Computed values

one H trapped in an O vacancy in amorphous InGaZnO$_{4}$, total charge +1, r(H–In)₁ = 1.86 Å, r(H–In)₂ = 1.88 Å, r(H···O) = 2.63 Å to the nearest O by r²SCAN (remark: a learned potential made the glass; this method's wavenumbers just missed their lab check) -> highest harmonic wavenumber of H 1645 cm-1, Bader charge of H -0.45 e